DFT results

Crystal, Case, Method, Remark, Shortest edge length of the pseudo-cubic unit cell [Å], Intermediate pseudocubic lattice constant [Å], "max(apc, bpc, cpc) [Å]"
t-phase (P42/nmc) ZrO₂ with La and Ti dopants on 6.25% and 3.12% of the cation sites and compensating vacancies on 1.56% of the O sublattice, "0 GPa, Zr₂₉La₂TiO₆₃ quasirandom supercell, single configuration", hybrid DFT (HSE06), "not checked against measurements; the tetragonal cell is distorted, and is tetragonal only on average", 5.114, 5.122, 5.205
"neodymium-doped ZrO₂, monoclinic P21/c polymorph, 6.25% cation-site substitution, 1.56% of O sites vacant as compensation", "0 GPa, Zr₃₀Nd₂O₆₃ quasirandom supercell, single configuration", r2SCAN+rVV10, not checked against measurements, 5.149, 5.264, 5.301
t-phase (P42/nmc) ZrO₂ with La and Si dopants on 6.25% and 3.12% of the cation sites and compensating vacancies on 1.56% of the O sublattice, "0 GPa, Zr₂₉La₂SiO₆₃ quasirandom supercell, single configuration", DFT (LDA), not checked against measurements, 5.070, 5.070, 5.117
polar orthorhombic (Pca21) ZrO2 with Si on 6.25% of the cation sites, "clamped to the polar phase's (111) plane at -2% biaxial strain, in its own lowest orientation, one quasi-random Zr30Si2O64 cell", r2SCAN+rVV10, not checked against measurements; the best-oriented polar phase is strongly distorted, 5.016, 5.038, 5.264
tetragonal (P42/nmc) ZrO2 with In on 6.25% of the cation sites and compensating vacancies on 1.56% of the O sites, "stress-free, one quasi-random Zr30In2O63 cell", DFT (r2SCAN), not checked against measurements, 5.098, 5.100, 5.220
"barium-doped Hf₀.₅Zr₀.₅O₂, monoclinic P21/c polymorph, 3.12% cation-site substitution, 1.56% of O sites vacant as compensation", "film constrained in plane to the (111) net of the polar phase, biaxially strained by 0%, own lowest-energy orientation, alloy modeled by one Zr₁₆Hf₁₅BaO₆₃ SQS", r2SCAN+rVV10, not checked against measurements; the monoclinic phase is strongly distorted, 5.105, 5.202, 5.390
"Hf₀.₇₅Zr₀.₂₅O₂ in the tetragonal P42/nmc structure with Sr replacing 3.12% of the cations, charge-balanced by vacancies on 1.56% of the O sites", "0 GPa, Hf₂₃Zr₈SrO₆₃ quasirandom supercell, single configuration", hybrid DFT (HSE06), "not checked against measurements; the tetragonal cell is distorted, and is tetragonal only on average", 5.104, 5.112, 5.143
"nonpolar Pbcn phase of HfO₂ with 6.25% of the cations replaced by Gd, 6.25% by Sc and 3.12% of the O atoms removed for charge neutrality", "0 GPa, Hf₂₈Gd₂Sc₂O₆₂ quasirandom supercell, single configuration", DFT (r2SCAN), not checked against measurements, 4.984, 5.231, 5.677
monoclinic (P21/c) HfO2 with Mg on 3.12% of the cation sites and compensating vacancies on 1.56% of the O sites, "clamped to the polar phase's (001) plane at +2% biaxial strain, in its own lowest orientation, one quasi-random Hf31MgO63 cell", DFT (LDA), not checked against measurements, 5.073, 5.075, 5.277
polar o-ZrO₂ with 3.12% of the cations replaced by Ca and 1.56% of the O sites left vacant as compensation, "film constrained in plane to the (111) net of the polar phase, biaxially strained by -1%, own lowest-energy orientation, alloy modeled by one Zr₃₁CaO₆₃ SQS", DFT (r2SCAN), not checked against measurements, 5.061, 5.101, 5.265
"Si-substituted Pbca ZrO₂ (antipolar orthorhombic), Si/(all cations) = 6.25%", "0 GPa, Zr₃₀Si₂O₆₄ quasirandom supercell, single configuration", DFT-PBEsol, not checked against measurements, 5.006, 5.067, 5.207
"ZrO₂ in the tetragonal P42/nmc structure with Y replacing 6.25% of the cations, charge-balanced by vacancies on 1.56% of the O sites", "0 GPa, Zr₃₀Y₂O₆₃ quasirandom supercell, single configuration", DFT (LDA), -, 5.045, 5.053, 5.095
monoclinic polymorph of Hf₀.₅Zr₀.₅O₂ (space group P21/c), "film constrained in plane to the (001) net of the polar phase, biaxially strained by -1%, own lowest-energy orientation, alloy modeled by one Hf₁₆Zr₁₆O₆₄ SQS", DFT (r2SCAN), not checked against measurements, 5.000, 5.214, 5.337
P42/nmc tetragonal ZrO₂ containing 12.5% gallium and 12.5% niobium on the metal sites, "0 GPa, Zr₂₄Ga₄Nb₄O₆₄ quasirandom supercell, single configuration", r2SCAN+rVV10, "not checked against measurements; the tetragonal cell is distorted, and is tetragonal only on average", 5.033, 5.039, 5.260
"Hf₀.₅Zr₀.₅O₂ in the tetragonal P42/nmc structure with Al replacing 6.25% of the cations, charge-balanced by vacancies on 1.56% of the O sites", "film constrained in plane to the (001) net of the polar phase, biaxially strained by -3%, own lowest-energy orientation, alloy modeled by one Hf₁₅Zr₁₅Al₂O₆₃ SQS", DFT (LDA), "not checked against measurements; the tetragonal cell is distorted, and is tetragonal only on average", 4.828, 5.023, 5.156
"antipolar Pbca phase of ZrO₂ with Y and Ta substituted on 6.25% and 6.25% of the cation sites, respectively", "film constrained in plane to the (001) net of the polar phase, biaxially strained by -2%, own lowest-energy orientation, alloy modeled by one Zr₂₈Y₂Ta₂O₆₄ SQS", DFT (r2SCAN), not checked against measurements, 4.978, 5.184, 5.277
"yttrium-doped HfO₂, monoclinic P21/c polymorph, 6.25% cation-site substitution, 1.56% of O sites vacant as compensation", "film constrained in plane to the (111) net of the polar phase, biaxially strained by +1%, own lowest-energy orientation, alloy modeled by one Hf₃₀Y₂O₆₃ SQS", DFT (LDA), not checked against measurements, 4.887, 5.033, 5.251
non-polar orthorhombic (Pbcn) HfO2, "clamped to the polar phase's (111) plane at +3% biaxial strain, in its own lowest orientation", DFT (LDA), not checked against measurements, 4.968, 5.151, 5.515
m-phase Hf₀.₅Zr₀.₅O₂ (P21/c) containing aluminum at 6.25% and tantalum at 6.25% of all cations, "film constrained in plane to the (001) net of the polar phase, biaxially strained by +2%, own lowest-energy orientation, alloy modeled by one Hf₁₄Zr₁₄Al₂Ta₂O₆₄ SQS", r2SCAN+rVV10, not checked against measurements, 5.093, 5.098, 5.357
tetragonal (P42/nmc) HfO2 with Pb on 9.38% of the cation sites and compensating vacancies on 4.69% of the O sites, "stress-free, one quasi-random Hf29Pb3O61 cell", DFT (LDA), "not checked against measurements; the tetragonal cell is distorted, and is tetragonal only on average", 5.055, 5.057, 5.108
"antipolar orthorhombic (Pbca) ZrO2 with La on 6.25% of the cation sites and compensating vacancies on 1.56% of the O sites, with the dopants filling adjacent cation planes in turn, normal to the polar phase's b axis", "relaxed lattice, Zr₃₀La₂O₆₃ simulation cell", DFT (LDA), not checked against measurements, 5.018, 5.071, 5.233
"Hf₀.₅Zr₀.₅O₂ in the tetragonal P42/nmc structure with La replacing 12.5% of the cations, charge-balanced by vacancies on 3.12% of the O sites", "0 GPa, Hf₁₄Zr₁₄La₄O₆₂ quasirandom supercell, single configuration", hybrid DFT (HSE06), "not checked against measurements; the tetragonal cell is distorted, and is tetragonal only on average", 5.165, 5.175, 5.181
"calcium-doped Hf₀.₅Zr₀.₅O₂, monoclinic P21/c polymorph, 6.25% cation-site substitution, 3.12% of O sites vacant as compensation", "film constrained in plane to the (001) net of the polar phase, biaxially strained by 0%, own lowest-energy orientation, alloy modeled by one Hf₁₅Zr₁₅Ca₂O₆₂ SQS", DFT-PBEsol, not checked against measurements, 5.039, 5.249, 5.296
antipolar Pbca phase of Hf₀.₅Zr₀.₅O₂ with Ga substituted on 6.25% of the cation sites and 1.56% of the O sites vacant for charge compensation, "film constrained in plane to the (111) net of the polar phase, biaxially strained by 0%, own lowest-energy orientation, alloy modeled by one Hf₁₅Zr₁₅Ga₂O₆₃ SQS", r2SCAN+rVV10, not checked against measurements, 4.999, 5.067, 5.225
polar o-HfO₂ with 3.12% of the cations replaced by Ca and 1.56% of the O sites left vacant as compensation, "film constrained in plane to the (111) net of the polar phase, biaxially strained by 0%, own lowest-energy orientation, alloy modeled by one Hf₃₁CaO₆₃ SQS", DFT (LDA), not checked against measurements, 4.984, 5.016, 5.185
antipolar orthorhombic (Pbca) Hf0.5Zr0.5O2 with Sc on 6.25% of the cation sites and compensating vacancies on 1.56% of the O sites, "clamped to the polar phase's (001) plane at -3% biaxial strain, in its own lowest orientation, one quasi-random Hf15Zr15Sc2O63 cell", r2SCAN+rVV10, not checked against measurements, 4.889, 5.084, 5.282
monoclinic (P21/c) ZrO2 with Mo on 12.5% of the cation sites and compensating vacancies on 6.25% of the cation sites, "stress-free, one quasi-random Zr26Mo4O64 cell", DFT (LDA), not checked against measurements, 5.043, 5.149, 5.250
"yttrium and gadolinium co-doped monoclinic HfO₂ (P21/c) on 6.25% and 6.25% of cation sites respectively, with 3.12% of O sites vacant for charge compensation", "0 GPa, Hf₂₈Y₂Gd₂O₆₂ quasirandom supercell, single configuration", DFT (LDA), not checked against measurements, 5.101, 5.160, 5.251
monoclinic (P21/c) Hf0.5Zr0.5O2 with Sb on 12.5% of the cation sites and compensating vacancies on 3.12% of the O sites, "stress-free, one quasi-random Hf14Zr14Sb4O62 cell", r2SCAN+rVV10, not checked against measurements, 5.160, 5.173, 5.382
tetragonal (P42/nmc) ZrO2 with La on 6.25% of the cation sites and F on 3.12% of the anion sites, "stress-free, one quasi-random Zr30La2O62F2 cell", DFT-PBEsol, not checked against measurements, 5.106, 5.124, 5.212
"Hf₀.₅Zr₀.₅O₂ in the tetragonal P42/nmc structure with Sr replacing 6.25% of the cations, charge-balanced by vacancies on 3.12% of the O sites", "film constrained in plane to the (111) net of the polar phase, biaxially strained by +2%, own lowest-energy orientation, alloy modeled by one Hf₁₅Zr₁₅Sr₂O₆₂ SQS", r2SCAN+rVV10, "not checked against measurements; the tetragonal cell is distorted, and is tetragonal only on average", 5.117, 5.182, 5.188
m-phase HfO₂ (P21/c) containing lutetium at 6.25% and tantalum at 6.25% of all cations, "0 GPa, Hf₂₈Lu₂Ta₂O₆₄ quasirandom supercell, single configuration", DFT-PBEsol, not checked against measurements, 5.101, 5.178, 5.274